Simulation summary

We ran r2SCAN meta-GGA on Sr₂Ru₃O₁₀ (space group No. 2) (remark: has imaginary modes; without LO-TO splitting) and found that its highest optical phonon frequency at Γ is 740 cm-1.